Hf3NbO8 (space group P-4m2) / PET-OMat-S (machine-learned potential) / volume per atom: 11.2 A^3/atom
In2Al4N3As3 (space group P3m1) / r2SCAN meta-GGA / volume per atom: 17.8 A^3/atom
Hg7Cu (space group Fmmm) / PET-OMat-S (machine-learned potential) / volume per atom: 24.7 A^3/atom
Cs6OS2 (space group P-3m1), at 0.5 GPa / PET-OMAD-S (machine-learned potential) / volume per atom: 33.7 A^3/atom
W3S2Se2Te2 (space group P3m1), P3m1 order with 4% unlike pairs / r2SCAN+D3(BJ) / volume per atom: 21.8 A^3/atom
CsH3Cu2S2O10 (space group C2/m) / AM05 / volume per atom: 12.9 A^3/atom
Cu4Al (space group P213) / DFT (PBEsol) / volume per atom: 12.1 A^3/atom
Pb4Mg2Se5Te (space group P-3m1), +1.2% biaxial strain in the (11-20) plane / DFT (PBEsol) / volume per atom: 27.0 A^3/atom
ordered In0.25Al0.125Ga0.625P0.75As0.25 (space group Pm) / DFT (PBEsol) / volume per atom: 22.1 A^3/atom
C4Cl3CoO4Ge (space group R3) / HSE06+D3 / volume per atom: 20.4 A^3/atom
CaAg6Sn2 (space group P4/mmm) / DFT-LDA / volume per atom: 20.0 A^3/atom
ordered Hg0.5Cd0.5Se0.25Te0.75 (space group P3m1) / r2SCAN meta-GGA / volume per atom: 34.0 A^3/atom
In2Al3P3S3 (space group Pmm2) / DFT (PBEsol) / volume per atom: 22.9 A^3/atom
Ga7N2As3Sb2 (space group R3m), at 0.5 GPa / DFT (PBEsol) / volume per atom: 20.7 A^3/atom
BaGa2GeO6 (space group R3), R3 order with 67% unlike pairs / r2SCAN meta-GGA / volume per atom: 14.0 A^3/atom
Ti6CuTeSe (space group P-6) / r2SCAN+SOC / volume per atom: 16.7 A^3/atom